HfMoO6Zn (space group P2/c) was studied in r²SCAN, where its mass density equals 7.06 g/cm^3, its decomposition energy ΔEd (compound minus competing phases) equals 28 meV per atom and its cohesive energy (E_coh) equals 5.95 eV/atom.

Within r²SCAN, Hf2O5Sr (space group P21) is found to have a magnetization M of 0.00 μB per atom.

Within r²SCAN, Mo2O6Zr (space group P-31m) (remark: the magnetic order is undecided) is found to have a magnetization M of 0.00 μB per atom.

Within r2SCAN+rVV10, GeSe5V2 (space group R-3m) (remark: the magnetic order is undecided) is found to have a maximum local magnetic moment of 1.84 μ_B, a magnetization of 0.27 T, an unsigned degree of spin polarisation at EF of 76 % and an E(lowest non-FM order) − E(FM) of 0.0 meV per magnetic atom.